Simulation summary

Within PET-OMAD-S (machine-learned potential), V₅Ag (space group Cmmm) (remark: without LO-TO splitting) is found to have a highest zone-center phonon frequency of 291 cm-1. Ta2ZrSi2C5 (space group P3m1) was studied in r2SCAN, where its volume equals 13.0 Å³/atom.